Computed values

With LDA, we obtain for Al₄PN₃ (R3m) (remark: doubtful: it includes the strain energy of another functional's geometry) an enthalpy of formation of -1.23 eV atom⁻¹.